First-principles data

Formula; Space group; System; Functional; Formation energy [eV]
La2MoO6; P21/c, No. 14; V_La[0], relative to the pure elements, supercell of 36 atoms; r²SCAN; 12.53
Sr3MgY3S8; R-3m, No. 166; V_Sr[0], relative to the pure elements, supercell of 30 atoms; PET-MAD-S 1.6 (machine-learned potential); 2.76